{"compound": "TaRhGa2", "space_group": "P4/mmm", "method": "r2SCAN", "resistivity times mean free path along worst axis [×10⁻¹⁶ Ω m²]": 14.2}
{"compound": "C16H14N4O4", "space_group": "P-1", "method": "r2SCAN+rVV10 shifted to the HSE06 gap", "refractive index at 589 nm (at 31° from a)": 1.94, "refractive index at 589 nm (at 28° from c)": 2.25, "refractive index at 589 nm (at 47° from b)": 2.84}
{"compound": "Y2CoAgC", "space_group": "P4/mmm", "method": "r2SCAN", "largest spin moment within a sphere [μB]": 1.04}
{"compound": "Ba2ZnPaO6", "space_group": "Fm-3m", "method": "r2SCAN", "calculated band gap [eV]": 0.00}
{"compound": "Sr2MgAg2Zn", "space_group": "Ibam", "method": "r2SCAN", "quadrupole coupling size (Zn) [MHz]": 2.00, "highest NQR line (Zn) [MHz]": 0.599}
{"compound": "ZnGa4Al", "space_group": "C2/c", "method": "r2SCAN", "field gradient Vzz (Zn) [×10²¹ V/m²]": 3.97, "field gradient's asymmetry (Zn)": 0.49, "quadrupole coupling size (Zn) [MHz]": 11.7, "highest NQR line (Zn) [MHz]": 3.37, "field gradient Vzz (Al) [×10²¹ V/m²]": 1.02, "field gradient's asymmetry (Al)": 0.52}
{"compound": "AlCrWO6", "space_group": "P-31c", "method": "r2SCAN+U", "hole mass (in the ab plane) [m_e]": 12, "hole mass (along c) [m_e]": 4.3}
{"compound": "Ba2AgBi2", "space_group": "C2/m", "method": "r2SCAN+rVV10", "mean Bader charge (Ba) [e]": 1.27, "mean Bader charge (Ag) [e]": -0.40, "mean Bader charge (Bi) [e]": -1.07}
{"compound": "ScCoGa4", "space_group": "Cmcm", "method": "r2SCAN", "plasma frequency [eV]": 4.41, "rms Fermi velocity [×10⁵ m/s]": 5.94, "resistivity times mean free path [×10⁻¹⁶ Ω m²]": 15.9, "lowest plasma frequency [eV]": 2.98, "highest plasma frequency [eV]": 5.38, "resistivity times mean free path along best axis [×10⁻¹⁶ Ω m²]": 10.3}
{"compound": "Rb2EuGaSi4O12", "space_group": "C2/c", "method": "r2SCAN shifted to the HSE06 gap", "refractive index at 589 nm (at 5° from a)": 1.54, "refractive index at 589 nm (along b)": 1.55, "refractive index at 589 nm (nearly perpendicular to the ab plane)": 1.57}
{"compound": "Ag7Se3S", "space_group": "Cm", "method": "r2SCAN", "electrons per atom (filled shells, Ag 4d)": 9.8, "band centre from the Fermi level (filled shells, Ag 4d) [eV]": -3.77, "electrons per atom (filled shells, Se 4p)": 4.8, "band centre from the Fermi level (filled shells, Se 4p) [eV]": -2.78, "electrons per atom (filled shells, S 3p)": 4.8, "band centre from the Fermi level (filled shells, S 3p) [eV]": -3.33}
{"compound": "La6BiSb2As3", "space_group": "C2/m", "method": "r2SCAN+rVV10", "mean Bader charge (La) [e]": 1.63, "mean Bader charge (Bi) [e]": -1.49, "mean Bader charge (Sb) [e]": -1.58, "mean Bader charge (As) [e]": -1.70}